First-principles data

According to MACE-MPA-0 (machine-learned potential), the CuPdV3 (110) surface (I4mm) (4.2 Å film) has a surface energy of 1.80 J/m².